Calculated properties

* GaAl3N3P in Cm, -3% biaxial strain in the (010) plane: DFT (LDA) volume 12.1 Å³ per atom
* Rb2TeS2 in Cmc2_1, no. 36, +3% biaxial strain in the (001) plane, other dimensions held: B3PW91 calculated smallest direct gap 2.361 eV
* Hf2CoP in Amm2, no. 38: DFT (PBEsol) volume 15.6 Å³ per atom
* RhPd3Zn4 in P4/mmm, no. 123: hybrid DFT (HSE06) density of states within about 0.2 eV of the Fermi level 0.169 states/eV per atom
* Si2N2O in Cmc21: DFT (r2SCAN) bulk modulus 137 GPa
* CaCu4Cd in F-43m, no. 216: hybrid DFT (HSE06) Poisson's ratio (Hill average) 0.320, longitudinal speed of sound in a polycrystal 4.103 km/s, transverse speed of sound in a polycrystal 2.112 km/s, elastic Debye temperature 278.4 K
* CaLaPrZn in I4/mmm, no. 139: PET-OMat-S (machine-learned potential) formation energy -0.12 eV per atom
* K3RbTl4S4 in P3m1, no. 156: BEEF-vdW volume 35.4 Å³ per atom
* CoNi5Al2 in I4/mmm, no. 139: hybrid DFT (HSE06) (remark: doubtful) volume 11.4 Å³ per atom
* BaNi3Cu2 in P6/mmm: HSE12s lowest optical phonon at the zone centre (negative if imaginary) 45.18 cm⁻¹
* TiReS2Te2 in P3m1, no. 156: r2SCAN+D3(BJ)-ATM formation energy -0.59 eV per atom
* ScCd3AlO6 in R3m, no. 160, at 8 GPa: evGW@r2SCAN calculated band gap 2.47 eV